Simulation summary

Cu2Ni5SiB2 (space group P4/mbm) by r2SCAN -> ε″ (interband, 0.5 eV) 77, ε″ (interband, 0.75 eV) 59, ε″ (interband, 1 eV) 52, ε″ (interband, 1.25 eV) 39, ε″ (interband, 1.5 eV) 25, ε″ (interband, 2 eV) 15
ZrAc3K3S8 (space group R-3m) by r²SCAN+rVV10 -> m_e* (DOS) 0.89 m0, effective conduction band density of states (300 K) 2.1e+19 per cm³, CB1–CB2 separation 0.29 eV, valence-band hole effective mass 2.9 m0, m*_DOS,h 5.9 m0, effective density of states for holes at T = 300 K 3.6e+20 per cm³
Pu2Ce3O9 (space group I-4m2) by r2SCAN -> net spin moment 0.7 μB/atom
K3AuO (space group Pm-3m) by HSE06 -> theoretical E_gap 1.4 eV
AlCu4Ca2Si3 (space group P-4m2) by r2SCAN -> wavelength of the reflectance dip 460 nm, R at the reflectance dip 39 %
C12H17NS2 (space group P2_1) by r²SCAN+rVV10 -> m_h* (17° from c*) 5.4 m0, hole mass along the b-axis 6.9 m0
PuPb2RbCl8 (space group Pmmm) by r²SCAN+rVV10 -> m_e* (DOS) 12 m0, effective conduction band density of states (300 K) 1e+21 per cm³, energy offset of the next same-spin conduction band 0.03 eV, separation between the spin-up and spin-down conduction band minima 1.25 eV, valence-band hole effective mass 9.5 m0, m*_DOS,h 6.2 m0
BaHgSe2O6 (space group R-3) by r2SCAN -> mean Bader charge on barium atoms 1.73 e, mean Bader charge on mercury atoms 1.12 e, mean Bader charge on selenium atoms 1.98 e, mean Bader charge on oxygen atoms -1.14 e
ReSrO4F (space group C2/m) by r²SCAN + spin-orbit coupling -> spin-splitting energy ΔE (VB) 0.00 meV, VB spin-splitting coefficient α 0.00 eV Å, conduction band spin-splitting energy 0.00 meV, spin-splitting coefficient α for conduction electrons 0.00 eV Å
Sr2GaSn3 (space group Pmm2) by r2SCAN -> ε″ (interband, 0.5 eV) 44, ε″ (interband, 0.75 eV) 29, ε″ (interband, 1 eV) 16, ε″ (interband, 1.25 eV) 13, ε″ (interband, 1.5 eV) 13, ε″ (interband, 2 eV) 16
GaFe6Mn (space group P-6m2) by r2SCAN -> net spin moment 1.3 μB/atom
C4H5AgN2 (space group P2_1/c) by r²SCAN+rVV10 -> energy above the ground-state hull 194 meV/atom, atomization energy per atom 4.62 eV per atom, density 2.69 g/cc
Sn3Co2Ti3 (space group P-62m) by r2SCAN -> E_form -0.3 eV per atom
PtPd4MnAs (space group P4/mmm) by r2SCAN -> ε″ (interband, 0.5 eV) 26, ε″ (interband, 0.75 eV) 27, ε″ (interband, 1 eV) 35, ε″ (interband, 1.25 eV) 35, ε″ (interband, 1.5 eV) 32, ε″ (interband, 2 eV) 25
Sn2Zr6C (space group Fm-3m), Mössbauer signal from 119Sn nuclei by r2SCAN -> isomer shift (IS) at the Sn site relative to CaSnO3 or SnO2 1.47 mm/s, quadrupolar splitting for Sn 0.00 mm/s
CuCoScSi2 (space group I-4m2) by r2SCAN -> bulk modulus K 140 GPa